formula; space group; case; method; result
TiTaSi2; P-6m2; -; DFT-PBEsol; mean density of states in a window of roughly ±0.4 eV centred on E_F 0.501 states/eV per atom
MnNi3Al4; P4/mmm; Ge_Al center (8-fold site), 6.25% Ge; DFT-PBEsol; "mean density of states in a window of roughly ±0.4 eV centred on E_F 0.467 states/eV per atom; spin polarization ratio near the Fermi energy -13.09 %; net spin magnetisation per cell 7.884 μ_B; maximum spin magnetic moment on a single atom 2.031 μ_B"